{"compound": "Ge2SeS", "system": "sheet", "method": "HSEsol", "remark": "doubtful: it includes the strain energy of another functional's geometry", "enthalpy of mixing from the two-dimensional end members GeSe and GeS of the same structure type [meV atom⁻¹]": 12.51}